{"compound": "orthorhombic LaMg5Rh6", "space_group": "Cmmm", "method": "DFT-r2SCAN", "ħω_p (intraband, unscreened) [eV]": 4.45, "minimum Drude plasma frequency over polarization directions [eV]": 4.37, "lowest plasmon energy ħω_pl [eV]": 14.21, "plasmonic quality factor −ε_1/ε_2 at 633 nm": 0.30, "α_s (opaque sample) [%]": 38, "luminous transmittance T_lum for a 10 nm thin film [%]": 26}
{"compound": "MgAu2(SO4)4", "space_group": "Fdd2", "method": "DFT-HSE06", "calculated minimum direct band gap [eV]": 3.60, "calculated SOC-corrected band gap [eV]": 3.66, "calculated min. direct gap (incl. SOC) [eV]": 3.67}
{"compound": "monoclinic PbSn(AsO4)2", "space_group": "C2/m", "method": "DFT-r2SCAN", "ΔE_f [eV per atom]": -1.50}
{"compound": "monoclinic Hg2SeO2F2", "space_group": "P2/c", "method": "r²SCAN+rVV10", "d_NN(Se–O) [angstrom]": 1.70, "d_NN(Se–F) [angstrom]": 1.93, "d_NN(Hg–O) [angstrom]": 2.13}
{"compound": "tetragonal Y4PtIn3", "space_group": "P4/mmm", "method": "DFT-r2SCAN", "imaginary part of the interband dielectric function at 0.5 eV": 36, "imaginary part of the interband dielectric function at 0.75 eV": 47, "imaginary part of the interband dielectric function at 1 eV": 32, "imaginary part of the interband dielectric function at 1.25 eV": 25, "imaginary part of the interband dielectric function at 1.5 eV": 20, "imaginary part of the interband dielectric function at 2 eV": 18}
{"compound": "Au8Al2Bi", "space_group": "C2/m", "method": "DFT-r2SCAN", "occupation n_5d per Au atom": 9.7, "E_F-referenced center of mass of the occupied Au 5d partial DOS [eV]": -4.96, "occupation n_3p per Al atom": 2.4, "E_F-referenced center of mass of the occupied Al 3p partial DOS [eV]": -4.78, "occupation n_6s per Bi atom": 2.0, "E_F-referenced center of mass of the occupied Bi 6s partial DOS [eV]": -11.13}
{"compound": "monoclinic TiNb2S6", "space_group": "C2/m", "method": "r²SCAN+rVV10", "C44 [GPa]": 52.3, "C55 [GPa]": 34.0, "C66 [GPa]": 30.2, "C15 [GPa]": 5.7, "C25 [GPa]": 13.4, "C35 [GPa]": 39.0}
{"compound": "orthorhombic Ca3C3Br2", "space_group": "Cmcm", "method": "DFT-r2SCAN", "NN C–C separation [angstrom]": 1.33, "d_NN(Ca–C) [angstrom]": 2.51, "d_NN(Ca–Br) [angstrom]": 2.88}